First-principles data

Q: What does rVV10 give for an ultrathin sheet of Hg1 Se1 in Pnma, orthorhombic (2L)?
A: The hole effective mass (harmonic mean over directions) is 0.163 m₀.

Q: What does r2SCAN+D3(BJ) give for an ultrathin sheet of Bi1 I1 Se1 in P21/m, monoclinic (1 monolayer)?
A: The hole effective mass (harmonic mean over directions) is 0.901 m₀.

Q: What does DFT (LDA) give for I4 In2 Rb1 Tl1 in P2/m, monoclinic (remark: doubtful)?
A: The hole effective mass (harmonic mean over directions) is 0.291 m₀.

Task: estimate the DFT-PBEsol result for Cs2SrSn2Se4 in C2/m (remark: doubtful).
Answer: hole effective mass (harmonic mean over directions) 0.540 m₀